reaction IrCp(CO)2* → IrCp(CO)* + CO* on Ir(111) precovered with 5.6 CO per nm², 1.61 nm² surface supercell by rev-vdW-DF2 (remark: this method missed its lab check on clean surfaces' barriers) => apparent activation barrier, referenced to the gas-phase reactant -2.28 eV
loss of one H atom from adsorbed HCOOH to the Mo(110) surface, leaving HCOO* and H*, at a CH2CHCH2 precoverage of 2.7 per nm², 1.12 nm² surface supercell by optB88-vdW//rev-vdW-DF2 (remark: the same calculation in rev-vdW-DF2 missed its lab check on clean surfaces' barriers; any barrier to entering the layer is left out; further bonds break past the saddle) => apparent activation barrier, referenced to the gas-phase reactant -1.13 eV
F⁻ attack on a ScCl2(H2O)-OSc(OH)2(H2O) cluster representing Sc2O3 with Sc–O bond rupture in aqueous medium, pathway with the entering group first bound to the metal, at 1 M etchant with 3 more explicit waters by r2SCAN-D4/SMD//B3LYP-D4 (remark: this method missed its lab check; another path, with a much lower barrier, may be taken instead; the metal has fewer neighbors than in many solids, so may react far more easily than its film; the metal may hold too few waters; ωB97M-V's barriers on metals are below measured ones; forms with a further bridge, which can be much lower, were left out) => overall free-energy barrier ΔG‡ (25 °C, largest climb from the reactants or any earlier minimum) 41.4 kJ mol⁻¹, log10 of the Eyring rate constant per bond (s⁻¹) at 25 °C and 1 M etchant 5.5
ordered Hf0.5Zr0.5O2 in Pc, W_Hf-Mg_Hf associate, polar orthorhombic phase, Hf and Zr in alternate (001) planes, charge -2, spin 1, about C1 symmetry, nucleus: O with 1 W at 2.02 Å and 2 Zr at 2.06 to 2.16 Å, 2.02 Å from the atom with the most spin by r2SCAN on HSE06 geometries (remark: in a test radical the isotropic part was over 25% off the all-electron value) => isotropic ¹⁷O HFCC -2.43 MHz, anisotropic part b of the ¹⁷O hyperfine interaction (A∥ = a_iso + 2b) 2.53 MHz